r2SCAN meta-GGA run on Ag4Sc3Ge2Si2 in Immm finished: Drude plasma energy ħΩ_p = 2.85 eV, RMS Fermi velocity = 4.77 ×10⁵ m/s, ρ0λ product = 32.4 ×10⁻¹⁶ Ω m², smallest intraband plasma frequency = 1.93 eV, largest principal value of ωp = 3.54 eV, ρ × λ (best axis) = 23.9 ×10⁻¹⁶ Ω m²
r2SCAN meta-GGA run on SnIrYb in P-62m finished: Drude plasma energy ħΩ_p = 2.38 eV, RMS Fermi velocity = 2.26 ×10⁵ m/s, ρ0λ product = 21.1 ×10⁻¹⁶ Ω m², smallest intraband plasma frequency = 2.26 eV, largest principal value of ωp = 2.60 eV, ρ × λ (best axis) = 16.6 ×10⁻¹⁶ Ω m²
r2SCAN meta-GGA run on Zn2Sc6CO in Fm-3m finished: Drude plasma energy ħΩ_p = 0.57 eV, RMS Fermi velocity = 1.11 ×10⁵ m/s, ρ0λ product = 186 ×10⁻¹⁶ Ω m²
r2SCAN meta-GGA run on PdIr in Pmmn finished: Drude plasma energy ħΩ_p = 5.84 eV, RMS Fermi velocity = 4.09 ×10⁵ m/s, ρ0λ product = 6.60 ×10⁻¹⁶ Ω m², smallest intraband plasma frequency = 5.02 eV, largest principal value of ωp = 6.38 eV, ρ × λ (best axis) = 5.88 ×10⁻¹⁶ Ω m²
r2SCAN+rVV10 run on Y6GeSb3Se2 in C2/m finished: Drude plasma energy ħΩ_p = 3.05 eV, RMS Fermi velocity = 7.13 ×10⁵ m/s, ρ0λ product = 38.2 ×10⁻¹⁶ Ω m², smallest intraband plasma frequency = 2.99 eV, largest principal value of ωp = 3.14 eV, ρ × λ (best axis) = 35.6 ×10⁻¹⁶ Ω m²
r2SCAN meta-GGA run on Zn4Ca3Si2 in C2/m finished: Drude plasma energy ħΩ_p = 3.81 eV, RMS Fermi velocity = 6.25 ×10⁵ m/s, ρ0λ product = 22.5 ×10⁻¹⁶ Ω m², smallest intraband plasma frequency = 3.08 eV, largest principal value of ωp = 4.37 eV, ρ × λ (best axis) = 16.5 ×10⁻¹⁶ Ω m²
r2SCAN meta-GGA run on NbHfCAs in P-3m1 finished: Drude plasma energy ħΩ_p = 3.20 eV, RMS Fermi velocity = 6.06 ×10⁵ m/s, ρ0λ product = 30.2 ×10⁻¹⁶ Ω m², smallest intraband plasma frequency = 3.18 eV, largest principal value of ωp = 3.21 eV, ρ × λ (best axis) = 29.4 ×10⁻¹⁶ Ω m²
r2SCAN meta-GGA run on Fe2As3S in Pm finished: Drude plasma energy ħΩ_p = 2.05 eV, RMS Fermi velocity = 3.67 ×10⁵ m/s, ρ0λ product = 45.4 ×10⁻¹⁶ Ω m², smallest intraband plasma frequency = 1.10 eV, largest principal value of ωp = 3.07 eV, ρ × λ (best axis) = 20.4 ×10⁻¹⁶ Ω m²
r2SCAN meta-GGA run on IrY4 in I4/m finished: Drude plasma energy ħΩ_p = 2.09 eV, RMS Fermi velocity = 2.30 ×10⁵ m/s, ρ0λ product = 30.6 ×10⁻¹⁶ Ω m², smallest intraband plasma frequency = 1.58 eV, largest principal value of ωp = 2.85 eV, ρ × λ (best axis) = 19.1 ×10⁻¹⁶ Ω m²
r2SCAN meta-GGA run on LaCuP2 in P4/nmm finished: Drude plasma energy ħΩ_p = 4.95 eV, RMS Fermi velocity = 9.35 ×10⁵ m/s, ρ0λ product = 20.8 ×10⁻¹⁶ Ω m², smallest intraband plasma frequency = 0.90 eV, largest principal value of ωp = 6.03 eV, ρ × λ (best axis) = 14.1 ×10⁻¹⁶ Ω m²
r2SCAN meta-GGA run on Nb5AlAs2 in I4/mcm finished: Drude plasma energy ħΩ_p = 3.08 eV, RMS Fermi velocity = 3.63 ×10⁵ m/s, ρ0λ product = 20.8 ×10⁻¹⁶ Ω m², smallest intraband plasma frequency = 2.79 eV, largest principal value of ωp = 3.58 eV, ρ × λ (best axis) = 16.5 ×10⁻¹⁶ Ω m²
r2SCAN+rVV10 run on HfTeSe in P3m1 finished: Drude plasma energy ħΩ_p = 0.30 eV, RMS Fermi velocity = 2.26 ×10⁵ m/s, smallest intraband plasma frequency = 0.12 eV, largest principal value of ωp = 0.36 eV
r2SCAN meta-GGA run on Mg10Ag3Au3 in P-62m finished: Drude plasma energy ħΩ_p = 5.11 eV, RMS Fermi velocity = 7.89 ×10⁵ m/s, ρ0λ product = 16.2 ×10⁻¹⁶ Ω m², smallest intraband plasma frequency = 4.67 eV, largest principal value of ωp = 5.90 eV, ρ × λ (best axis) = 12.8 ×10⁻¹⁶ Ω m²
r2SCAN meta-GGA run on AlIn5Ca in P4/mmm finished: Drude plasma energy ħΩ_p = 6.55 eV, RMS Fermi velocity = 11.1 ×10⁵ m/s, ρ0λ product = 13.4 ×10⁻¹⁶ Ω m², smallest intraband plasma frequency = 6.45 eV, largest principal value of ωp = 6.60 eV, ρ × λ (best axis) = 13.2 ×10⁻¹⁶ Ω m²
r2SCAN meta-GGA run on AlAu4Ag3 in P4/mmm finished: Drude plasma energy ħΩ_p = 7.34 eV, RMS Fermi velocity = 11.6 ×10⁵ m/s, ρ0λ product = 11.1 ×10⁻¹⁶ Ω m², smallest intraband plasma frequency = 7.04 eV, largest principal value of ωp = 7.49 eV, ρ × λ (best axis) = 10.1 ×10⁻¹⁶ Ω m²
r2SCAN meta-GGA run on Sn2GaLa2 in C2/m finished: Drude plasma energy ħΩ_p = 1.43 eV, RMS Fermi velocity = 3.70 ×10⁵ m/s, ρ0λ product = 94.0 ×10⁻¹⁶ Ω m², smallest intraband plasma frequency = 1.19 eV, largest principal value of ωp = 1.55 eV, ρ × λ (best axis) = 77.9 ×10⁻¹⁶ Ω m²
r2SCAN meta-GGA run on ScCu4Ag in F-43m finished: Drude plasma energy ħΩ_p = 4.27 eV, RMS Fermi velocity = 3.95 ×10⁵ m/s, ρ0λ product = 12.1 ×10⁻¹⁶ Ω m²
r2SCAN meta-GGA run on Ni2Sc6Ge in Immm finished: Drude plasma energy ħΩ_p = 1.39 eV, RMS Fermi velocity = 1.63 ×10⁵ m/s, ρ0λ product = 45.4 ×10⁻¹⁶ Ω m², smallest intraband plasma frequency = 1.27 eV, largest principal value of ωp = 1.48 eV, ρ × λ (best axis) = 41.2 ×10⁻¹⁶ Ω m²
r2SCAN meta-GGA run on In5Ni2Zr in I4/mmm finished: Drude plasma energy ħΩ_p = 4.06 eV, RMS Fermi velocity = 5.40 ×10⁵ m/s, ρ0λ product = 17.5 ×10⁻¹⁶ Ω m², smallest intraband plasma frequency = 3.11 eV, largest principal value of ωp = 4.46 eV, ρ × λ (best axis) = 14.7 ×10⁻¹⁶ Ω m²
r2SCAN meta-GGA run on ZrTaIr2 in Pmma finished: Drude plasma energy ħΩ_p = 4.34 eV, RMS Fermi velocity = 4.52 ×10⁵ m/s, ρ0λ product = 12.6 ×10⁻¹⁶ Ω m², smallest intraband plasma frequency = 3.70 eV, largest principal value of ωp = 5.34 eV, ρ × λ (best axis) = 8.06 ×10⁻¹⁶ Ω m²
r2SCAN+rVV10 run on AlY6Te5 in C2/m finished: Drude plasma energy ħΩ_p = 3.61 eV, RMS Fermi velocity = 5.80 ×10⁵ m/s, ρ0λ product = 22.6 ×10⁻¹⁶ Ω m², smallest intraband plasma frequency = 3.44 eV, largest principal value of ωp = 3.71 eV, ρ × λ (best axis) = 20.9 ×10⁻¹⁶ Ω m²
r2SCAN meta-GGA run on Os2LaB2 in Fddd finished: Drude plasma energy ħΩ_p = 2.88 eV, RMS Fermi velocity = 4.01 ×10⁵ m/s, ρ0λ product = 25.3 ×10⁻¹⁶ Ω m², smallest intraband plasma frequency = 2.05 eV, largest principal value of ωp = 3.22 eV, ρ × λ (best axis) = 20.8 ×10⁻¹⁶ Ω m²
r2SCAN meta-GGA run on PdNi2Mg2Sc5 in P4/mbm finished: Drude plasma energy ħΩ_p = 2.69 eV, RMS Fermi velocity = 2.84 ×10⁵ m/s, ρ0λ product = 22.2 ×10⁻¹⁶ Ω m², smallest intraband plasma frequency = 2.12 eV, largest principal value of ωp = 3.55 eV, ρ × λ (best axis) = 15.8 ×10⁻¹⁶ Ω m²
r2SCAN meta-GGA run on BaCa3Mg in Pm-3m finished: Drude plasma energy ħΩ_p = 1.81 eV, RMS Fermi velocity = 2.22 ×10⁵ m/s, ρ0λ product = 38.8 ×10⁻¹⁶ Ω m², spin polarization of the current = -15 %
r2SCAN+rVV10 run on La3MgN in Cmmm finished: Drude plasma energy ħΩ_p = 2.91 eV, RMS Fermi velocity = 3.28 ×10⁵ m/s, ρ0λ product = 20.5 ×10⁻¹⁶ Ω m², smallest intraband plasma frequency = 2.42 eV, largest principal value of ωp = 3.25 eV, ρ × λ (best axis) = 16.5 ×10⁻¹⁶ Ω m²
r2SCAN meta-GGA run on GaMgYGe2 in P3m1 finished: Drude plasma energy ħΩ_p = 1.71 eV, RMS Fermi velocity = 4.31 ×10⁵ m/s, ρ0λ product = 81.2 ×10⁻¹⁶ Ω m², smallest intraband plasma frequency = 1.62 eV, largest principal value of ωp = 1.76 eV, ρ × λ (best axis) = 74.3 ×10⁻¹⁶ Ω m²
r2SCAN meta-GGA run on Ga2TaHf3 in Fmm2 finished: Drude plasma energy ħΩ_p = 3.47 eV, RMS Fermi velocity = 3.63 ×10⁵ m/s, ρ0λ product = 16.1 ×10⁻¹⁶ Ω m², smallest intraband plasma frequency = 3.04 eV, largest principal value of ωp = 4.01 eV, ρ × λ (best axis) = 11.9 ×10⁻¹⁶ Ω m²
r2SCAN meta-GGA run on Mn3Co3S8 in R-3m finished: Drude plasma energy ħΩ_p = 1.38 eV, RMS Fermi velocity = 1.92 ×10⁵ m/s, ρ0λ product = 58.1 ×10⁻¹⁶ Ω m², smallest intraband plasma frequency = 1.25 eV, largest principal value of ωp = 1.61 eV, ρ × λ (best axis) = 44.3 ×10⁻¹⁶ Ω m²
r2SCAN meta-GGA run on AlZnCa6 in I4/mmm finished: Drude plasma energy ħΩ_p = 3.39 eV, RMS Fermi velocity = 4.63 ×10⁵ m/s, ρ0λ product = 21.5 ×10⁻¹⁶ Ω m², smallest intraband plasma frequency = 2.89 eV, largest principal value of ωp = 4.20 eV, ρ × λ (best axis) = 14.8 ×10⁻¹⁶ Ω m²
r2SCAN meta-GGA run on Ir3Sr4C5 in C2/m finished: Drude plasma energy ħΩ_p = 2.22 eV, RMS Fermi velocity = 3.13 ×10⁵ m/s, ρ0λ product = 33.5 ×10⁻¹⁶ Ω m², smallest intraband plasma frequency = 0.32 eV, largest principal value of ωp = 3.25 eV, ρ × λ (best axis) = 16.7 ×10⁻¹⁶ Ω m²
r2SCAN meta-GGA run on La3RuPd2 in Cmmm finished: Drude plasma energy ħΩ_p = 3.51 eV, RMS Fermi velocity = 4.44 ×10⁵ m/s, ρ0λ product = 18.9 ×10⁻¹⁶ Ω m², smallest intraband plasma frequency = 3.28 eV, largest principal value of ωp = 3.71 eV, ρ × λ (best axis) = 17.1 ×10⁻¹⁶ Ω m²
r2SCAN meta-GGA run on Sn4Mn4La3 in Immm finished: Drude plasma energy ħΩ_p = 1.54 eV, RMS Fermi velocity = 2.07 ×10⁵ m/s, ρ0λ product = 46.0 ×10⁻¹⁶ Ω m², smallest intraband plasma frequency = 1.40 eV, largest principal value of ωp = 1.72 eV, ρ × λ (best axis) = 37.2 ×10⁻¹⁶ Ω m²